Computed values

Within r²SCAN+rVV10//rev-vdW-DF2, the reaction CHC(O)CHC(O)O* + O* → CC(O)CHC(O)O* + OH* on the Rh(100) surface (remark: not checked against measurements) is found to have a reaction energy for separately adsorbed reactants and products of 0.00 eV.